Calculated properties

compound & space group & functional & result \\
\hline
PtBr2F2 & Cmmm & r²SCAN+rVV10 & calculated Kane energy of the transition across the least direct gap 0.02 eV \\
Hf3RhN & Cmcm & DFT-r2SCAN & density 13.35 g/cm³; energy above competing phases -2 meV/atom; cohesive energy 7.09 eV/atom; states at Fermi level 0.44 per eV per atom \\